DFT results

| Crystal | Symmetry | System | Theory | Remark | Result |
|---|---|---|---|---|---|
| alpha-Al2O3 | R-3c | nearest-neighbor Cu_i–La_Al pair, charge +3, spin 1, about C1 symmetry, nucleus: O with 4 Al at 1.90 to 2.13 Å and 1 Cu at 1.92 Å, 1.92 Å from the atom with the most spin | PBEsol on HSE06 geometries | - | a_iso(¹⁷O) -16.0 MHz; A_dip(¹⁷O) (A∥ = A_iso + 2A_dip) -14.8 MHz; Voronoi spin population of the atom 0.167 electrons |
| SiH2(NHtBu)2 adsorbed on Si0.5Ge0.5(100), with OH on each dimer's Si and H on its Ge, on alternate sides of the row | - | non-dissociative adsorption, θ = 0.41 nm⁻² | ωB97M-V//r2SCAN+rVV10 | not checked against measurements; one random arrangement of the alloy | E_ads (negative for stable adsorption) -1.02 eV |